First-principles data

rutile magnesium difluoride (space group P4$_{2}$/mnm), under an applied pressure of 5 GPa by r2SCAN → change in volume -4.072 %
SbBN$_{2}$ (space group P$\bar{3}$m1) by PBE+D2 (remark: doubtful: it includes the strain energy of another functional's geometry) → energy of formation 0.49 eV per atom
intermetallic Ni$_{3}$Cu (space group Pmmm) by PBE → density 8.964 g/cm³, mean distance to the nearest neighbour 2.479 Å, lattice constant a 2.502 Å, lattice constant b 3.530 Å, lattice constant c 5.026 Å, mean distance from the Ni site to its 12 nearest neighbours 2.501 Å
ordered AlP$_{0.6}$As$_{0.4}$ (space group I$\bar{4}$m2), (110) biaxial strain, ε$_{∥}$ = -2.25%, ε$_{⊥}$ = 0 by HSEsol → computed band gap 1.90 eV
HgCd2SeTe2 (space group Imm2), on the lattice of HgZn2SeTe2 by PBEsol → mean distance to the nearest neighbour 2.611 Å, mean distance from the Cd site to its 4 nearest neighbours 2.640 Å
AlHfGeN (space group P$\bar{6}$m2), under an applied pressure of 1.5 GPa by rev-vdW-DF2 → lattice constant a 3.265 Å, lattice constant c 15.64 Å, density 6.720 g/cm³, mean distance to the nearest neighbour 2.424 Å, mean distance from the Hf site to its 3 nearest neighbours 2.034 Å
CsCl-type TiRu by PBE → density of states within about 0.2 eV of the Fermi level 0.256 states/eV per atom, mean Fermi velocity 7.064 10⁵ m/s
iron nickel boride (FeNiB$_{2}$) (space group Pmc2$_{1}$), sheared by +2.25% between the [001] and [010] axes by PBEsol → mean distance to the nearest neighbour 1.950 Å, shortest distance from Ni to its first shell of neighbours 2.059 Å, longest distance from Ni to its first shell of neighbours 2.150 Å
Ba2ZrSnO6 (space group P4/mmm), +3% uniaxial strain along [001] by r2SCAN → mean electron mass 0.32 electron masses
dysprosium cerium iron silicide (DyCeFe$_{2}$Si$_{2}$) (space group P4mm) by PET-OMat-S (machine-learned potential) → volume 17.8 Å³ per atom
ZrSSe (space group P3m1), under uniaxial strain of +2.4% in the [11$\bar{2}$0] direction by optB88-vdW → energy relative to the unstrained cell 4.801 meV/atom, uniaxial stress, positive in tension 2.604 GPa
rutile TiO2 (space group P42/mnm), +3% biaxial strain in the (110) plane by GFN1-xTB (tight binding) → energy relative to the unstrained cell 17.34 meV/atom, mean in-plane stress, positive in tension 9.388 GPa
B2 NiSi (space group Pm-3m) by PBEsol → density of states within about 0.2 eV of the Fermi level 0.286 states/eV per atom
chromium phosphorus tetrasulfide, two-dimensional crystal by LDA → ionization potential 5.59 eV
rock-salt hafnium(IV) carbide by PBEsol → density of states within about 0.2 eV of the Fermi level 0.142 states/eV per atom
Ag$_{5}$PBr$_{2}$ (space group R$\bar{3}$m) by PBE → density of states within about 0.2 eV of the Fermi level 0.135 states/eV per atom